| Compound | Symmetry | Method | Volume per atom [A^3/atom] |
|---|---|---|---|
| AlZr3N | Cmcm, no. 63 | r2SCAN | 17 |
| Th4Si3Te2 | P-3m1 | PBEsol | 26 |